Computed values

Q: What does r2SCAN give for CuMg2InSe4 (Pmn2_1)?
A: The volume is 25.5 Å³ per atom.

Task: estimate the LDA result for chalcopyrite copper aluminum sulfide.
Answer: enthalpy of formation -0.88 eV/atom

Task: estimate the r2SCAN result for the (210) Zr5VSb2 surface (I4/mcm).
Answer: E_surf 1.46 J m⁻²

Q: What does r2SCAN give for the (11-2) SnAsN3 surface (P2_1) (remark: perhaps lowered by a distortion)?
A: The E_surf is 0.95 J m⁻².

Task: estimate the r²SCAN, quasi-harmonic to first order result for CaScPd2 (P4/mmm).
Answer: α_V/3 at 300 K (r2SCAN) 15.6 ×10⁻⁶ K⁻¹, mean linear CTE (300–1000 K, r2SCAN) 16.1 ×10⁻⁶ K⁻¹, average Grüneisen parameter at 300 K (r2SCAN) 1.772 and constant-volume thermal pressure coefficient at 300 K from the r2SCAN functional 3.61 MPa/K

Task: estimate the r2SCAN result for MnRh4Zn3 (Pmmm).
Answer: net spin moment 0.50 μB/atom

Task: estimate the LDA result for Sc6ZnTe2 (P-62m).
Answer: K_0 83 GPa

Q: What does r2SCAN give for Cu2GeTe2S (Cmc21)?
A: The mean free path above which phonons carry half of the heat at 300 K (Boltzmann transport, r²SCAN) is 63.1 nm and the four-phonon contribution to the total scattering rate of heat-carrying phonons at 300 K (BTE, r2SCAN) is 10.6 %.